Computed values

Compound, Symmetry, System, Functional, Remark, Result, experimental value
CoZn3, "I4/mmm, no. 139", -, MACE-MPA-0 (machine-learned potential), -, E_form -0.03 eV per atom, -
TeAsI, "P21/m, no. 11", -, SCAN, doubtful: it includes the strain energy of another functional's geometry, E_form -0.21 eV per atom, -
InB3N4, "R3m, no. 160", -, r2SCAN, -, calculated bandgap 0.25 eV, -
Ta5Mn3, "P4/mmm, no. 123", +2.25% uniaxial strain along [001], PBEsol, -, average volume per atom 15.1 Å^3/atom, -
V2MoSn, "Ama2, no. 40", -, r2SCAN, "doubtful: the average over energy may be far from the value at the Fermi level itself, and can even change the other way", N(E) within ~0.2 eV of EF 0.508 states/eV per atom, -
CrSi2 (chromium disilicide), "Fddd, no. 70", +2.25% shear strain between [010] and [100], r2SCAN, -, energy at which optical absorption first reaches 10 per micrometre 0.979 eV; reflectance (589 nm) 50.31 %; n at 589 nm 4.369; optical constant k at λ = 589 nm 2.519; n at 193 nm 2.656; optical constant k at λ = 193 nm 3.937, "CrSi2 (P6222): refractive index = 1.214 (at 193.7 nm, polycrystalline film, synchrotron ellipsometry)"
KCoBr3, "P63/mmc, no. 194", spins alternating (0001) planes, r2SCAN, -, average volume per atom 28.5 Å^3/atom, -
Ag2SiTe3, "Imm2, no. 44", -, HSEsol, -, calculated bandgap 0.00 eV, -
C7H6N2, "P21, no. 4", at 2 GPa, r²SCAN+D3(BJ), -, calculated bandgap 3.34 eV, -
PtAuBi2, "P-3m1, no. 164", -, HSE06, -, N(E) within ~0.2 eV of EF 0.329 states/eV per atom; average Fermi velocity 8.315 10⁵ m/s, -
Tl4AsP3S8Se8, C2, -, PBEsol, -, calculated minimum direct energy gap 0.670 eV, -
ScGaV2O8, "P-1, no. 2", -, PBEsol, -, electron effective mass m* 2.38 m₀, -
OsTlI6, "R-3m, no. 166", -, HLE17, -, total magnetic moment per atom 0.00 Bohr magnetons per atom, -
Hf2CrPt, "P4/mmm, no. 123", -, PBEsol, -, bulk modulus 179 GPa, -
Ca2MnO4, I4/mmm, -, r2SCAN, not the ground state, ρ 4.102 g/cm3; avg. NN distance rNN 1.988 angstrom; unit-cell edge length a 3.701 angstrom; cell parameter along the c axis 11.77 angstrom; average nearest-neighbor distance at the 6-coordinate Mn site 1.871 angstrom, "density = 4.067 g/cm³ (K2NiF4 type, powder, 298 K, from measured lattice constants, X-ray density), a = 3.67, c = 12.08 Å (K2MgF4 type)"
MgCd5ZnTe7, R3m, -, PET-OMAD-S (machine-learned potential), -, frequency of the lowest Γ-point optical mode (negative values denote imaginary frequencies) 15.79 1/cm, -
Mg2ScNi9, "R-3m, no. 166", -, PBEsol, -, total magnetic moment per atom 0.11 Bohr magnetons per atom, -
VSe (vanadium monoselenide), "P63/mmc, no. 194", -2.4% biaxial strain in the (10-10) plane, MACE-MPA-0 (machine-learned potential), not the ground state, total energy per atom referenced to zero strain 2.816 meV atom⁻¹; average in-plane stress (tensile positive) -1.071 GPa, -
Cs2PtSb2, "Cmcm, no. 63", -, PBEsol, -, E_form -0.48 eV per atom, -
Rb2MoWCl12, "R-3m, no. 166", "+4.5% biaxial strain in the (0001) plane, other dimensions held", HSE06, -, total magnetic moment per atom 0.00 Bohr magnetons per atom, -
La2YMn4Sn4, "Immm, no. 71", at 2 GPa, r2SCAN, not the ground state, N(E) within ~0.4 eV of EF 0.700 states/eV per atom; spin polarisation near the Fermi level -64.12 %; maximum atom-resolved spin moment 4.071 μ_B, -
NdAuIn3, I4mm, -, PET-OMat-S (machine-learned potential), -, single-crystal elastic constant C44 3.42 GPa; Voigt-Reuss-Hill Poisson ratio ν_VRH 0.422, -
Ga4AlB3N8, "Pmm2, no. 25", -, PET-OMat-S (machine-learned potential), -, average volume per atom 9.2 Å^3/atom, -
anti-CdCl2-type Cs2O, R-3m, -1.5% biaxial strain in the (0001) plane, LDA, without LO-TO splitting, highest-frequency Γ mode without LO–TO splitting 337 1/cm, -